Simulation summary

| compound | space group | case | method | remark | highest Γ-point phonon frequency [cm^-1] |
|---|---|---|---|---|---|
| cubic ordered Mg0.75Hg0.25Te | P-43m, #215 | - | DFT (PBEsol) | without LO-TO splitting | 264 |
| tetragonal In2GaF5 | I4mm, #107 | under uniaxial strain of +1% in the [110] direction | rVV10 | without LO-TO splitting | 556 |